* TaWSi4 (#12), (100) slab, 12.0 Å film: DFT-r2SCAN (remark: doubtful: it includes the strain energy of another functional's geometry) surface energy γ 2.28 J m⁻²
* Fe2Co5 (C2/m), (100) surface, 4.1 Å film: EAM (force field) surface energy γ 1.99 J m⁻²
* chlorargyrite (AgCl), (001) slab, 11.1 Å film: DFT (LDA) (remark: doubtful: it includes the strain energy of another functional's geometry) surface energy γ 0.44 J m⁻²
* TaW3Mo (Fmm2), (010) surface, 6.7 Å film: PET-OMat-S (machine-learned potential) surface energy γ 2.99 J m⁻²
* face-centered cubic Ag, (111) slab, 9.4 Å film: WC (remark: doubtful: it includes the strain energy of another functional's geometry) surface energy γ 1.00 J m⁻²; vs lab value: Ag (Fm-3m): mean surface energy = 1.14 J/m² (crystal-vapour)
* Mg3Zn2O5 (#71), (001) slab, 22.7 Å film: PET-OMAD-S (machine-learned potential) surface energy γ 1.66 J m⁻²
* SnSiO4 (#65), (010) slab, 13.0 Å film: DFT-PBE surface energy γ 1.05 J m⁻²
* bcc Au, (110) slab, 11.5 Å film: PBE+D3(BJ) (remark: doubtful: it includes the strain energy of another functional's geometry) surface energy γ 1.40 J m⁻²; vs lab value: Au (Fm-3m): mean surface energy = 1.4 J/m² (solid-vapor)
* HfZr2TiO8 (#65), (010) slab, 6.8 Å film: PET-MAD-S 1.6 (machine-learned potential) surface energy γ 0.80 J m⁻²
* NiCuAl2 (#123), (110) slab, 8.3 Å film: DFT-PBE surface energy γ 1.27 J m⁻²
* NaTl-type LiCd (Fd-3m), (111) surface, 11.5 Å film: rSCAN (remark: doubtful: it includes the strain energy of another functional's geometry) surface energy γ 1.17 J m⁻²
* rock salt ZrN (#225), (001) slab, 4.6 Å film: DFT-PBEsol surface energy γ 1.64 J m⁻²
* rutile VO2 (#136), (100) slab, 6.9 Å film: SevenNet-0 (machine-learned potential) surface energy γ 0.67 J m⁻²
* SnSiC2 (P3m1), (11-20) surface, 6.7 Å film: DFT-PBEsol (remark: doubtful: it includes the strain energy of another functional's geometry) surface energy γ 1.85 J m⁻²
* Ca2Sn (#62), (001) slab, 4.8 Å film: DFT-PBE surface energy γ 0.79 J m⁻²
* hcp Sc, (10-10) slab, 5.7 Å film: PET-MAD-S 1.6 (machine-learned potential) surface energy γ 1.32 J m⁻²
* CuPt-ordered Ga2PAs (R3m), (11-20) surface, 3.9 Å film: PBEsol+D3 surface energy γ 0.77 J m⁻²
* rock salt YAs (#225), (001) slab, 5.8 Å film: DFT-r2SCAN (remark: doubtful: it includes the strain energy of another functional's geometry) surface energy γ 0.74 J m⁻²
* CsCl-type RuSi, (110) slab, 12.3 Å film: DFT-r2SCAN surface energy γ 1.66 J m⁻²
* TiSnS4 (Imma), (110) surface, 7.6 Å film: PET-MAD-S 1.6 (machine-learned potential) surface energy γ 0.44 J m⁻²
* orthorhombic PdS2 (#61), (010) slab, 5.6 Å film: DFT-PBEsol surface energy γ 0.41 J m⁻²
* Sc4YN5 (#12), (100) slab, 9.4 Å film: DFT-PBE surface energy γ 2.76 J m⁻²
* GeSc2SeTe3 (#44), (010) slab, 8.8 Å film: DFT-PBE surface energy γ 0.30 J m⁻²
* K2PdCl6 (#225), (111) slab, 5.7 Å film: DFT-r2SCAN (remark: doubtful: it includes the strain energy of another functional's geometry) surface energy γ 0.10 J m⁻²
* AlCu (#12), (001) slab, 13.0 Å film: rVV10 (remark: doubtful: it includes the strain energy of another functional's geometry) surface energy γ 1.16 J m⁻²
* InGaNSb (#160), (11-20) slab, 7.7 Å film: DFT-r2SCAN surface energy γ 0.31 J m⁻²
* Y2O3 (#167), (0001) slab, 14.9 Å film: PET-OMat-S (machine-learned potential) surface energy γ 1.29 J m⁻²; vs lab value: Y2O3 (cubic, Ia-3): mean surface energy = 1.66 J/m² (surface enthalpy)
* HgZn4Se3Te2 (R3m), (11-20) surface, 8.3 Å film: DFT-PBEsol surface energy γ 0.22 J m⁻²
* TaIrSi2 (#31), (010) slab, 11.2 Å film: DFT-PBE surface energy γ 1.68 J m⁻²
* face-centered cubic Pt, (001) slab, 15.6 Å film: CHGNet 0.3.0 (machine-learned potential) surface energy γ 1.28 J m⁻²; vs lab value: Pt (Fm-3m): mean surface energy = 2.28 J/m² (solid at melting point)
* SrPd2P2 (#139), (100) slab, 4.2 Å film: DFT (LDA) (remark: doubtful: it includes the strain energy of another functional's geometry) surface energy γ 1.00 J m⁻²
* Cs2HfS3 (P21/m), (010) surface, 3.9 Å film: PET-OMAD-S+D3(BJ) (machine-learned potential) surface energy γ 0.36 J m⁻²